DFT results

TiSTe, sheet, +1% biaxial strain in its plane | DFT (r2SCAN) | E(ε) − E(0) 1.011 meV per atom | mean in-plane 2D stress (positive = tensile) 0.792 N/m
InAl7N8 (space group Cm), +1.6% uniaxial strain along [100] | DFT (PBEsol) | E(ε) − E(0) 2.462 meV per atom | tension-positive uniaxial stress 4.600 GPa